Simulation summary

antiperovskite Cr3GaN (space group Pm-3m) by SCAN => E_form -0.11 eV/atom
tetragonal BaFCl (space group P4/nmm) by r2SCAN => calculated E_gap 5.95 eV
hexagonal Pb5As3H (space group P6_3/mcm) by PBEsol => calculated E_gap 0.00 eV
monoclinic CuZn3O4 (space group Cm) by MACE-MPA-0 (machine-learned potential) => E_form -1.29 eV/atom
orthorhombic NaNO2 (sodium nitrite) (space group Imm2), +1.6% uniaxial strain along [001], other dimensions held by WC => calculated E_gap 2.42 eV; vs experiment: unstrained NaNO2 (Imm2): optical gap = 3.14 eV (single crystal, 298 K, approximate, optical absorption edge)
triclinic In4SeS3 (space group P1), +0.75% biaxial strain in the (001) plane by r²SCAN+D3(BJ) => directionally averaged hole effective mass (harmonic mean) 0.395 m₀, strain energy per atom 0.442 meV atom⁻¹, mean in-plane normal stress in the tension-positive convention 0.450 GPa
monoclinic LiSbSe2 (space group Cm) by r2SCAN (remark: doubtful: the gap is so narrow that the bands may be inverted) => directionally averaged hole effective mass (harmonic mean) 0.078 m₀
rhombohedral CdSnO3 (cadmium metastannate) (space group R-3), on the lattice of CoSnO3 by PBEsol => ⟨d_NN⟩ 2.007 Å, ⟨d⟩ from the Cd site to its 6 NNs 2.217 Å